Crystal & Space group & Case & Functional & Remark & Formation energy E_f [eV] \\
\hline
tetragonal TaCaGe & #129 & neutral C interstitial defect (Cᵢ), 24-atom cell, chemical potentials of the pure elements & optB88-vdW & doubtful: it includes the strain energy of another functional's geometry & -0.68 \\
rhombohedral TiGaCr₃Se₈ & #160 & neutral Ga interstitial (Gaᵢ), 26-atom cell, chemical potentials of the pure elements & PET-OMat-S (machine-learned potential) & - & 0.88 \\
rhombohedral V₃WSeTe₇ & #160 & neutral Se antisite on the Te site (Se(Te)) (site 7 of 7), 36-atom cell, chemical potentials of the pure elements & DFT-PBEsol & doubtful: it includes the strain energy of another functional's geometry & -0.61 \\
rhombohedral Al₂GaInP₄ & #160 & neutral P-site vacancy (V(P)) (next to 1 Al and 3 In), 32-atom cell, chemical potentials of the pure elements & PET-OMat-S (machine-learned potential) & - & 1.94 \\
rhombohedral Al₂Ga₄PAs₅ & #146 & neutral Al-site vacancy (V(Al)) (site 2 of 2), 48-atom cell, chemical potentials of the pure elements & DFT-r2SCAN & - & 4.22 \\
InSb4Te7 & P-3m1 & neutral B interstitial, 36-atom cell, from the pure elements & DFT (LDA) & doubtful: it includes the strain energy of another functional's geometry & 1.92 \\
orthorhombic MoZrSi₄C₆ & #25 & neutral Zr-site vacancy (V(Zr)), 48-atom cell, chemical potentials of the pure elements & r2SCAN+SOC & doubtful: it includes the strain energy of another functional's geometry & 2.93 \\
cubic Ni₅AuSe₈ & #216 & neutral Se-site vacancy (V(Se)) (next to 1 Au and 3 Ni), 28-atom cell, chemical potentials of the pure elements & DFT-r2SCAN & - & 1.03 \\
cubic CuFeHf₂ & #225 & neutral Cu-site vacancy (V(Cu)), 32-atom cell, chemical potentials of the pure elements & DFT-r2SCAN & - & 1.33 \\
Zn3SSe2 & P3m1 & neutral Zn vacancy (site 4 of 6), 36-atom cell, from the pure elements & BLYP & doubtful: it includes the strain energy of another functional's geometry & 3.77 \\
orthorhombic AlIn₂N₂As & #44 & neutral F interstitial defect (Fᵢ), 30-atom cell, chemical potentials of the pure elements & DFT-r2SCAN & - & -2.61 \\
monoclinic Ti₃HfMg₂O₁₀ & #8 & neutral O-site vacancy (V(O)) (site 4 of 10), 48-atom cell, chemical potentials of the pure elements & MACE-MPA-0 (machine-learned potential) & - & 5.74 \\